formula  system  theory  remark  initial-state O 1s binding-energy shift (relative to its element's mean in the defect-free film) [eV]  initial-state O 1s binding-energy shift (relative to the same atom without the defect) [eV]
underdense amorphous InGaZnO₄ of density 5.24 g/cm³  O atom (bonded to 1 In, 1 Ga and 1 Zn; 2.99 Å from the defect) at an O vacancy (charge +2; the missing O was bonded to 2 In, 1 Ga and 1 Zn; nearest metals Zn at 1.9 Å, Ga at 2.0 Å, In at 2.3 Å, In at 3.1 Å and In at 3.6 Å)  r2SCAN  not checked against measurements; a learned potential made the glass; includes a lasting rearrangement of the glass; without the cell's charged background, about 0.2 eV higher per unit of positive charge; with the core hole its sign may differ  0.48  0.22
amorphous 3:1:1 indium-gallium-zinc oxide  O atom (bonded to 3 In and 1 Ga; 3.46 Å from the defect) at an O vacancy holding two H (charge +2; as one H on metal and a hydroxyl; the missing O was bonded to 3 In; nearest metals In at 1.8 Å, In at 2.5 Å, In at 2.7 Å, Zn at 3.3 Å and In at 3.5 Å)  r2SCAN  not checked against measurements; a learned potential made the glass; without the cell's charged background, about 0.2 eV higher per unit of positive charge; with the core hole its sign may differ  -0.08  0.04